Simulation summary

isolated neutral H–Hg atom pair, zero of energy at infinitely separated atoms, lowest electronic state obtained / scalar-relativistic Hartree-Fock (remark: not checked against measurements) / two-body interaction energy at 1.3 Å separation: 1.721 eV / two-body interaction energy at 1.4 Å separation: 0.752 eV / two-body interaction energy at 1.5 Å separation: 0.197 eV / two-body interaction energy at 1.6 Å separation: -0.090 eV
O-covered Mo(110) (0.50 ML, threefold sites, 2×1), reacted AsH3 (split into AsH (on Mo) and 2 × H (on Mo)), adsorbed at a surface density of 0.89 × 10¹⁴ per cm² / r2SCAN on r2SCAN+rVV10 geometries (remark: other products may be lower) / electron work function (EWF) with adsorbate: 5.22 eV
reaction 6 Al(CH3CH(CH2)CH3)3(g) + 1/2 [ScCl3]2(g) → Al3Sc(s) + 3 Al(CH3CH(CH2)CH3)2Cl(g) + 12 CH3C(CH2)CH3(g) + 6 H2(g) / RPBE//rev-vdW-DF2 (remark: this method missed its lab check, putting depositions too far uphill) / ZPE-uncorrected reaction energy (electronic energies only): 5.37 eV / reaction free energy ΔG(T = 200 °C, p<sub>i</sub> = 1 bar for each gas): -6.55 eV / reaction free energy ΔG(T = 300 °C, p<sub>i</sub> = 1 bar for each gas): -8.67 eV / reaction free energy ΔG(T = 400 °C, p<sub>i</sub> = 1 bar for each gas): -10.79 eV
Ru(CH3CH)Cp(CO)2 adsorbed on Ru(10-15) / optB88-vdW//rev-vdW-DF2 (remark: the same calculation in rev-vdW-DF2 missed its lab check; some starts fell apart, so it may be short-lived) / formation energy referenced to solid Ru and gas-phase CH<sub>4</sub>, H<sub>2</sub>O and H<sub>2</sub>: 7.76 eV
amorphous indium gallium zinc oxide with an atomic ratio of In:Ga:Zn = 2:2:1, In atom (bonded to 5 O; 2.66 Å from the defect) at interstitial H (charge -1; as a hydroxyl; nearest metals Zn at 2.5 Å, In at 2.7 Å, In at 2.8 Å, Ga at 2.9 Å and Zn at 2.9 Å) / r2SCAN (remark: such values missed their lab check, which had only other elements; a learned potential made the glass; it may ionize in a larger cell; metals trap two of the electrons, and in HSE06 such forms are almost never as stable as charge +1; includes a lasting rearrangement of the glass) / indium-115 quadrupolar coupling C_Q: -161 MHz / η (EFG): 0.51
amorphous In-Ga-Zn oxide (In:Ga:Zn = 2:1:3), O atom (bonded to 3 In and 1 Zn; to 2 In and 2 Zn without the defect; 2.79 Å from the defect) at an O vacancy holding one H (charge -1; as H on metal; the missing O was bonded to 1 In, 2 Ga and 1 Zn; nearest metals Ga at 1.3 Å, In at 1.7 Å, Zn at 2.7 Å, Ga at 3.1 Å and Zn at 3.3 Å) / LAK on r2SCAN geometries (remark: such values missed their lab check; a learned potential made the glass; metals trap two of the electrons, and in HSE06 such forms are almost never as stable as charge +1) / electric quadrupole coupling constant C_Q of the O-17 nucleus: 2.38 MHz
gaseous WO2(OiPr)2⁻, doublet, anion of: diisopropoxodioxotungsten / ωB97X-D3(BJ) / lowest Hirshfeld spin population on one isopropoxo ligand: 0.08 / highest Hirshfeld spin population on one isopropoxo ligand: 0.09
gas-phase reaction TiF3 → TiF2 + F / a collision-limit estimate on ωB97M-V//PBE0-D3(BJ) (remark: not checked against measurements) / log10 of the upper limit to the high-pressure-limit rate constant (s⁻¹) at 200 °C: -50.1 / log10 of the upper limit to the high-pressure-limit rate constant (s⁻¹) at 300 °C: -38.4 / log10 of the upper limit to the high-pressure-limit rate constant (s⁻¹) at 400 °C: -30.2